Simulation summary

crystal, symmetry, case, theory, remark, result
a shorted capacitor of polar (Pca21) Hf0.5Zr0.5O2 (001) between Mo(110) electrodes, -, "8 cation planes thick, ordered alloy, bcc Mo strained to fit the film, abrupt single-domain model, polarization counted from cubic fluorite, with 1/2 F added for each outermost cation at its top interface, at the bottom electrode", PBEsol with a finer k-mesh on r²SCAN+rVV10 geometries, the same calculation in r2SCAN+rVV10 missed its lab check; includes any change in the interface's bonding, n-type Schottky barrier for P away from the electrode relative to P toward it -0.01 eV
gaseous InMe2(hfac), -, name: (hexafluoroacetylacetonato)dimethylindium, binary-encounter-Bethe (BEB) theory on G0W0 levels//ωB97X-D3(BJ), this method missed its lab check, peak total electron-impact ionisation cross-section 28.4 Å²
cubic scandium(III) oxide, No. 206, "Re-on-Sc substitution (Re_Sc), on the 8a site with 6 O neighbours at a mean 2.12 Å", r2SCAN meta-GGA, the spin is unsure, unpaired electron count at charge +4 0.0; unpaired electron count at charge +3 1; unpaired electron count at charge +2 2; unpaired electron count at charge +1 3; unpaired electron count at charge 0 2; unpaired electron count at charge -1 1
gaseous AlMe2(OH), -, name: hydroxodimethylaluminium, G0W0@ωB97X-D3(BJ)//ωB97X-D3(BJ), not checked against measurements, "negative of the energy of occupied level 8 relative to vacuum, counted from the highest, degenerate levels grouped 22.0 eV; negative of the energy of occupied level 9 relative to vacuum, counted from the highest, degenerate levels grouped 30.3 eV"
amorphous SiO2 with 4.1 OH per nm², -, "reaction O-H* + O-Zr(NEt2)3* → (O)2Zr(NEt2)2* + HNEt2 (later ligand exchange; following O-H* + Zr(NEt2)4 → O-Zr(NEt2)3* + HNEt2; the grafted Zr is bonded to one O of the surface), 1.45 nm² cell", r²SCAN+rVV10, this method missed its lab check on barriers; may be largely strain; one patch of a glass that a learned potential made, "activation energy 0.08 eV; E(TS) − E(adsorbed products) 0.66 eV; overall barrier for reaction and desorption, taken as the largest uphill energy difference from any earlier to any later state 0.51 eV"
Ta3N5, Cmcm, "Re on Ta's site, on the 8f site with 6 N neighbours at a mean 2.09 Å", DD-RSH-CAM, -, "nearest-neighbour Re–N distance, charge state +2 1.73 Å; Re dopant offset from the lattice site at q = +2 0.14 Å; nearest-neighbour Re–N distance, charge state +1 1.72 Å; Re dopant offset from the lattice site at q = +1 0.13 Å; nearest-neighbour Re–N distance, charge state 0 1.91 Å; Re dopant offset from the lattice site at q = 0 0.06 Å"
gas-phase silylation Ir(EtCp)(CO)2 + SiH4 → Ir(SiH3)(CO)2 + EtCpH, -, EtCpH: 1-ethylcyclopentadiene, r²SCAN-D4//ωB97X-D3(BJ), not checked against measurements, enthalpy of the singlet transition state for step 2 of 2 relative to the separated reactants at 298 K 106.4 kJ mol⁻¹
hafnon (hafnium orthosilicate), -, "B-vacancy pair (B_Si–V_O), charge +2, spin 1/2, about Cs symmetry, nucleus: Hf with 7 O at 2.08 to 2.25 Å, 2.25 Å from the atom with the most spin", r²SCAN on HSE06 geometries, -, Voronoi atomic spin population ρ -0.010 electrons